Computed values

Q: What does DFT (PBE) give for a neutral oxygen self-interstitial in rhombohedral ordered Mg₀.₇₅Zn₀.₂₅O (space group R3̄m, rhombohedral) (32 atoms/cell)?
A: The calculated largest gap near EF is 2.944 eV and the calculated ε(lowest unoccupied) − ε(highest occupied) is 2.944 eV.

Q: What does r²SCAN+D3(BJ) give for Bi2InSbS6 (space group Cm)?
A: The formation enthalpy is -0.47 eV per atom.

Q: What does HSE06@PBE give for the rhombohedral AlBiO₃(112̄0) surface (8.0 Å thick film)?
A: The ionization energy is 6.58 eV.

Q: What does DFT (PBE) give for orthorhombic BaLi₂Si (space group Pmmn, orthorhombic)?
A: The formation enthalpy is -0.28 eV per atom.